A zinc substitutional on aluminum (13-fold site) in cubic Al16Ir7Ti6 in Fm-3m (1 in 16) was studied in SOGGA, where its substitution energy equals 1.0 eV. A bismuth substitutional on tin in hexagonal SnAuBa in P6_3/mmc (1 in 8) was studied in OFR2 (remark: doubtful: it includes the strain energy of another functional's geometry), where its substitution energy equals -0.4 eV.